{"compound": "B2 FeRh", "system": "(1 1 0) facet", "method": "r2SCAN", "surface energy [J/m2]": 2.10}
{"compound": "VMo4Si3", "space_group": "I4/mcm", "system": "(2 1 0) facet", "method": "r2SCAN", "surface energy [J/m2]": 2.62}
{"compound": "Ti2NbBi", "space_group": "P42/mmc", "system": "(210) surface", "method": "r2SCAN", "surface energy [J/m2]": 1.44}
{"compound": "BaZn2Si2O7", "space_group": "Cmcm", "system": "(1 1 1) facet", "method": "r2SCAN", "surface energy [J/m2]": 0.81}
{"compound": "Ho3ScO6", "space_group": "R-3", "system": "(11-23) facet", "method": "r2SCAN+rVV10", "surface energy [J/m2]": 1.66}
{"compound": "A15 V3Si", "system": "(2 1 0) facet", "method": "r2SCAN", "surface energy [J/m2]": 2.55}
{"compound": "TlBa2FeO5", "space_group": "C2/c", "system": "(0 1 0) facet", "method": "r2SCAN+U", "surface energy [J/m2]": 0.86}
{"compound": "CaZnSeS", "space_group": "P3m1", "system": "(11-20) facet", "method": "r2SCAN", "surface energy [J/m2]": 0.31}